Computed values

Q: What does PBEsol on r²SCAN+rVV10 geometries give for an unsupported (011) nanosheet comprising 8 cationic layers of orthorhombic Pca21-Hf0.5Zr0.5O2 (c-axis polarization, alternating hafnium and zirconium planes, uptake of 3 H2O per face, negative face gaining 1 H⁺ from the positive face, both per 37 Å² cell) (remark: not checked against measurements; the bare film is only metastable)?
A: The energy change from the bare film (per cell, taking up H2O, negative if favorable) is -8.902 eV.

Task: estimate the LDA on r²SCAN+rVV10 geometries result for an unsupported (011) nanosheet comprising 8 cationic layers of orthorhombic Pca21-HfO2 (polar c direction, ε∥ = -1.5% (biaxial), each 36 Å² cell carrying 1 extra OH⁻ on its positive surface and 1 extra H⁺ on its negative surface) (remark: not checked against measurements; the bare film is only metastable).
Answer: energy change from the bare film (per pair of charges put on the faces, taking up H2O, negative if favorable) -4.059 eV

Q: What does HSE06 on r²SCAN+rVV10 geometries give for a substrate-free ZrO2 film 6 cation layers thick, cut parallel to the (100) plane of the antipolar Pbca crystal (indexing cell: 10.1 × 5.3 × 5.1 Å, surface substitution: O → 2 Cl, count on each face: 1 per 27 Å² cell) (remark: not checked against measurements; the bare film is only metastable)?
A: The energy change from the bare film (per O replaced by 2 Cl, taking up HCl and giving off H2O, negative if favorable) is -1.351 eV and the change in ionisation energy from the bare film (from the bulk band edge, mean of both faces) is 1.27 eV.